First-principles data

[DFT-PBE] hexagonal rhenium diboride, (10-10) facet: electron work function = 4.79 eV
[DFT-r2SCAN] ZrMoSi [Pnma], (101) surface: electron work function = 3.66 eV
[DFT-r2SCAN] α-PtZr, (111) facet: electron work function = 3.95 eV
[DFT-r2SCAN] LaMgAl [Pnma], (101) surface: electron work function = 3.09 eV
[DFT-r2SCAN] YWC2 [Pnma], (001) surface: electron work function = 4.40 eV
[r²SCAN+rVV10] Rb2AcSe2 [R-3m], (0001) surface: electron work function = 2.78 eV
[DFT-r2SCAN] Ti [P6/mmm], (10-11) surface: electron work function = 4.00 eV [observed: Ti (phase not stated): work function 4.16 eV (thermal work function, thermionic)]
[DFT-r2SCAN] NiY [Pm-3m], (210) facet, spin-unpolarized: electron work function = 3.26 eV
[DFT-r2SCAN] Mn3SbN [P-4m2], (210) surface: electron work function = 4.12 eV
[DFT-r2SCAN] Co2HfSi2 [I4/mmm], (103) facet, spin-unpolarized: electron work function = 4.55 eV
[DFT-r2SCAN] Mn6Zn2N [I4/mmm], (101) surface: electron work function = 4.62 eV
[DFT-r2SCAN] Pd2ScY [Fm-3m], (110) facet: electron work function = 3.28 eV